Crystal  System  Theory  Remark  Result
SiO2 film on the Si(110) substrate  interstitial H (charge -1; 1.1 Å into the amorphous SiO2 from the interface; nearest its centre are H at 0.0 Å, Si at 1.5 Å and O at 2.4 Å) in a stack  PBEsol on HSE06 geometries  atoms' shifts narrowly missed their lab check; one small model of the interface  defect-induced initial-state Si 2p core-level shift for one atom 1.5 Å from the defect center -0.75 eV; defect-induced initial-state O 1s core-level shift for one atom 2.4 Å from the defect center -0.53 eV; defect-induced O 1s BE shift without final-state effects (mean of 2 atoms 2.9 Å from the defect center) -0.43 eV; defect-induced ΔEB(Si 2p) (initial state, one atom 2.9 Å from the defect center, lower of 2 distinct values there) -0.52 eV; defect-induced initial-state Si 2p binding-energy shift for one atom 2.9 Å from the defect center (higher-valued of 2 site types at that distance) -0.43 eV; defect-induced initial-state O 1s core-level shift for one atom 3.1 Å from the defect center -0.16 eV
bcc Mo Σ5 (310)[001] symmetrical tilt grain boundary with Pd impurity  lowest-energy site, one solute atom per 0.78 nm²  DFT (r2SCAN)  -  shortest Pd-Mo distance from the solute 2.61 Å; Bader charge of the Pd solute -0.80 e; Pd solute Voronoi volume 17.7 Å^3